compound	symmetry	system	theory	remark	result
the reaction SiH2Cl2* → SiHCl2* + H* on Si-terminated PtSi(011) (axes b < a < c) precovered with 6.3 Cl per nm²	-	1.58 nm² cell	RPBE//rev-vdW-DF2	the surface itself rearranges	E_a,rev (from separately adsorbed products) 0.63 eV; transition-state level on the energy profile, with the gas-phase reactant as zero 2.01 eV
amorphous indium zinc oxide with an atomic In:Zn ratio of 1:5	-	In atom (with a share of the trapped electrons; neighbours O at 2.13, 2.29 and 2.35 Å; nearest metal Zn at 2.95 Å; 1.5 Å from the defect) at an O vacancy (charge 0; the missing O was bonded to 2 In and 2 Zn; nearest metals In at 1.5 Å, Zn at 2.0 Å, In at 2.5 Å, Zn at 2.5 Å and Zn at 3.3 Å)	r2SCAN ΔSCF	not checked against measurements; a learned potential made the glass; includes a lasting rearrangement of the glass	ΔE_B(In 3d) with respect to the pristine-film In average -0.06 eV
wurtzite aluminum nitride	-	defect pair of C at the N position and C at the N position, charge +1, spin 1/2, about Cs symmetry, nucleus: Al with 3 N at 1.86 to 1.91 Å and 1 C at 2.16 Å, 2.16 Å from the atom with the most spin, mean of 2 alike	DD-PBE0 on HSE06 geometries	this charge is never the stable one; the isotropic part lacks core polarization	isotropic hyperfine parameter a for ²⁷Al 71.9 MHz; b(²⁷Al) = (A_∥ − A_iso)/2 9.23 MHz
β-Si3N4(0001) surface terminated with 6.0 NH2 and 6.0 NH per nm²	-	band of the bend of CH bonded to two C (the 3rd highest in wavenumber of 9 such; 2 modes per cell) at the reacting site after the step N-H* + SiPh(OMe)3 → N-SiPh(OMe)2* + MeOH, A_cell = 1.5 nm²	r2SCAN+rVV10	not checked against measurements; the product may have lower forms	IR band intensity per simulation cell (electric field along the surface normal) 1.5 km/mol
clean InP(110) surface	-	surface P atom (bonded to 3 In, and to Zn of the adsorbate; 0.3 Å below the adsorbate-free surface's top heavy atom) beside the adsorbed product of the step ZnEt2 → ZnEt* + Et*, adsorbed at a surface density of 0.68 × 10¹⁴ per cm²	r2SCAN ΔSCF on r2SCAN+rVV10 geometries	its lab check passed, but had no case like this; the product may have lower forms	P 2p3/2 binding energy (referenced to the vacuum level of the adsorbate-free surface, calibrated to one measured line) 133.49 eV; ΔE_B(P 2p3/2) relative to the substrate line 0.17 eV; P 2p3/2 initial-state shift vs. the substrate line -0.06 eV; P 2p3/2 XPS shift due to final-state effects, measured from the substrate's own peak 0.23 eV
CO2 on the rutile SnO2 (110) surface, bare	-	non-dissociative adsorption, θ = 0.78 nm⁻²	RPBE-D3//r2SCAN+rVV10	depends on the slab's thickness	ΔE_ads (negative means binding) -0.22 eV
HfZrO4	Pc	Sr on Hf's site next to a vacancy of O, an ordered alloy, in its lowest form at each charge	r²SCAN	the supercell may bias an open shell's anisotropy; not checked against measurements	slope of defect formation energy vs. (001) biaxial tensile strain, charge state -1, Fermi level at VBM -143 meV/%; strain derivative of the defect formation energy under uniaxial tension along [100], charge state -1, Fermi level at the VBM -34 meV/%
C (carbon)	Fd-3m	brittle cleavage parallel to the (311) crystallographic plane, cut between atomic planes 0.80 Å apart, reconstructed in a cell of 4.36 × 5.03 Å at 107°	r2SCAN+rVV10 on r2SCAN geometries	not checked against measurements	relaxed cleavage energy (sum over both faces, most stable structure found in r2SCAN) 10.16 J/m²